- MgIr8 [I4/mmm]: r2SCAN real relative permittivity (n² − k²) at 633 nm -17, optical dielectric constant (imaginary part, 633 nm) 37
- Ba6IrPtAu2 [R3]: r2SCAN d_NN(Ba–Ir) 3.05 Å, d_NN(Ba–Pt) 3.17 Å, d_NN(Ba–Au) 3.29 Å
- HfPd2Ga2 [Pmmn]: r2SCAN ρλ product along the least favorable axis 39.4 ×10⁻¹⁶ Ω m²
- Co-Ni-Rh compound Co2Ni8Rh [C2/m]: r2SCAN C46 -5.7 GPa
- francium holmium cadmium selenide (FrHoCdSe3) [Cmcm]: r2SCAN+rVV10 volume 31.4 Å3/atom
- Sr-Zn-In compound Sr3ZnIn [Cmcm]: r2SCAN ρλ product along the least favorable axis 36.6 ×10⁻¹⁶ Ω m²
- cesium thallium ruthenium oxide (CsTlRuO4) [I-4]: r2SCAN+rVV10 avg. Bader charge (Cs) 0.89 e, avg. Bader charge (Tl) 0.82 e, avg. Bader charge (Ru) 2.06 e, avg. Bader charge (O) -0.94 e
- scandium cobalt arsenide (Sc4CoAs) [Pnma]: r2SCAN free-carrier plasma frequency 1.61 eV, root-mean-square Fermi velocity 2.08 ×10⁵ m/s, bulk resistivity × electron mean free path 44.1 ×10⁻¹⁶ Ω m², lowest Drude plasma frequency 0.59 eV, largest principal value of ω_p 2.53 eV, figure of merit ρλ along the optimal transport axis 18.9 ×10⁻¹⁶ Ω m²
- Hf2InAl [P4/mmm]: r2SCAN C11 199 GPa, C12 69.5 GPa, C13 71.3 GPa, C33 180 GPa, C44 82.2 GPa, C66 33.1 GPa
- NpIr5P2 [Immm]: r2SCAN d_NN(Ir–P) 2.23 Å, d_NN(Np–P) 3.05 Å
- potassium neptunium hafnium selenide (K2Np2HfSe6) [C2/m]: r2SCAN+rVV10 electron effective mass along b 0.23 m₀, effective mass of conduction electrons along a direction inclined 6° to the reciprocal lattice vector a* 0.63 m₀, m_e* at 6° from c 1.4 m₀
- Cr2CoIr8 [C2/m]: r2SCAN free-carrier plasma frequency 3.00 eV, root-mean-square Fermi velocity 2.54 ×10⁵ m/s, bulk resistivity × electron mean free path 15.2 ×10⁻¹⁶ Ω m², lowest Drude plasma frequency 2.34 eV, largest principal value of ω_p 3.42 eV, figure of merit ρλ along the optimal transport axis 11.8 ×10⁻¹⁶ Ω m²